MoPd (No. 51), (100) in-plane biaxial strain of +3%; DFT-r2SCAN; volume: 16 Å³/atom